Calculated properties

Compound  Space group  Case  Method  Remark  Result
VZrHfS6  Cm  alternating spin-up and spin-down (110) planes  rVV10  -  density of states N(E) averaged over approximately EF ± 0.4 eV 0.453 states/eV per atom; largest local spin magnetic moment μ_spin 0.900 Bohr magnetons; total energy referenced to the ferromagnetically initialised calculation 35.96 meV per V atom
NbTaO4  Pmn2_1  -  DFT-LDA  -  density of states N(E) averaged over approximately EF ± 0.4 eV 0.436 states/eV per atom
In5MgO8  F-43m  -  GGA-PBEsol  -  density of states N(E) averaged over approximately EF ± 0.4 eV 0.078 states/eV per atom
Zn2Ag2Sr3Sb4  P-3m1  -  HSE  -  density of states N(E) averaged over approximately EF ± 0.4 eV 0.037 states/eV per atom
PbGaMg4  Imma  -  BEEF-vdW  -  density of states N(E) averaged over approximately EF ± 0.4 eV 0.350 states/eV per atom
ZnCu2Mn  P4/mmm  (001) plane strained biaxially by -1.5%  HSE  -  density of states N(E) averaged over approximately EF ± 0.4 eV 0.283 states/eV per atom; largest local spin magnetic moment μ_spin 4.161 Bohr magnetons
WTa2N3  P3  (0001) plane strained biaxially by -1.5%  r²SCAN  -  density of states N(E) averaged over approximately EF ± 0.4 eV 0.388 states/eV per atom; strain-induced change in total energy 10.90 meV atom⁻¹; mean in-plane stress (negative in compression) -10.07 GPa
Pb2Mg  Pnma  -  GGA-PBEsol  -  density of states N(E) averaged over approximately EF ± 0.4 eV 0.465 states/eV per atom
InSb2Se4  C2/m  C2/m configuration, 40% heteroatomic pairs  optB88-vdW  -  density of states N(E) averaged over approximately EF ± 0.4 eV 0.365 states/eV per atom
Pb3Sn3C4Ge2  Pmm2  under uniaxial strain of -3% in the [100] direction  GGA-PBEsol  -  density of states N(E) averaged over approximately EF ± 0.4 eV 0.217 states/eV per atom; strain-induced change in total energy 6.856 meV atom⁻¹; tension-positive uniaxial stress -3.003 GPa
Ru6Al5Ga3  Pm  -  GGA-PBEsol  -  density of states N(E) averaged over approximately EF ± 0.4 eV 0.573 states/eV per atom
Ag3AsO4  P-43n  external pressure of 6 GPa  SG4  -  density of states N(E) averaged over approximately EF ± 0.4 eV 0.308 states/eV per atom
Cu2LaO4  I4_1/a  -  r²SCAN  -  density of states N(E) averaged over approximately EF ± 0.4 eV 0.220 states/eV per atom; spin polarization ratio near the Fermi energy 77.47 %; largest local spin magnetic moment μ_spin 0.322 Bohr magnetons
Ir7Nb5  Pmm2  external pressure of 8 GPa  GGA-PBEsol  doubtful: the average over energy may be far from the value at the Fermi level itself, and can even change the other way  density of states N(E) averaged over approximately EF ± 0.4 eV 0.785 states/eV per atom
WNb4Se10  R3m  (0001) plane strained biaxially by +1.5%  rVV10  -  density of states N(E) averaged over approximately EF ± 0.4 eV 0.636 states/eV per atom; strain-induced change in total energy 5.376 meV atom⁻¹; mean in-plane stress (negative in compression) 2.537 GPa
In4Y6CdMg  P4/mmm  -  MS-PBEl  -  density of states N(E) averaged over approximately EF ± 0.4 eV 0.611 states/eV per atom
MnCu3Fe6Al6  C2  -  r²SCAN  doubtful: the cells may be in different spin or electronic states, so their differences needn't come from the stated change  density of states N(E) averaged over approximately EF ± 0.4 eV 0.663 states/eV per atom; spin polarization ratio near the Fermi energy -21.21 %; largest local spin magnetic moment μ_spin 3.243 Bohr magnetons
NTe  Cmcm  unrelaxed symmetry: Cmcm  HSE  -  density of states N(E) averaged over approximately EF ± 0.4 eV 0.176 states/eV per atom
AlNi2  Pnma  -  r²SCAN  -  density of states N(E) averaged over approximately EF ± 0.4 eV 0.597 states/eV per atom
Zr4CoN5  I4/m  alternating spin-up and spin-down (101) planes  HISS  -  density of states N(E) averaged over approximately EF ± 0.4 eV 0.170 states/eV per atom; largest local spin magnetic moment μ_spin 2.072 Bohr magnetons
CoCuC4N4Se4  I-4  -  DFT-LDA  -  density of states N(E) averaged over approximately EF ± 0.4 eV 0.420 states/eV per atom; spin polarization ratio near the Fermi energy -38.91 %; largest local spin magnetic moment μ_spin 2.482 Bohr magnetons
Si3C2Sn  P3m1  -  HSE  -  density of states N(E) averaged over approximately EF ± 0.4 eV 0.074 states/eV per atom
InNb3O9  P6mm  -  r²SCAN  -  density of states N(E) averaged over approximately EF ± 0.4 eV 0.377 states/eV per atom
Fe2Ni5Pd5  Pmmm  Pmmm order with 67% unlike pairs  r²SCAN  -  density of states N(E) averaged over approximately EF ± 0.4 eV 0.777 states/eV per atom; spin polarization ratio near the Fermi energy -64.73 %; largest local spin magnetic moment μ_spin 3.396 Bohr magnetons